DFT results

hybrid DFT (HSE06) run on tetragonal TaNi6Cd (space group P4/mmm), biaxially strained by -3% in the (001) plane finished: density of states within about 0.2 eV of the Fermi level = 0.232 states/eV per atom
rev-vdW-DF2 run on trigonal HfSn3S6Te2 (space group P3m1) finished: formation energy = -0.62 eV/atom
DFT (PBEsol) run on tetragonal Nb5WCo4 (space group P4/mmm), uniaxial strain ∥ [001]: +1.5%, transverse dimensions constant finished: calculated band gap = 0.00 eV
HISS+SOC run on orthorhombic RuPtNi4Si6 (space group Pmm2) finished: calculated band gap = 0.00 eV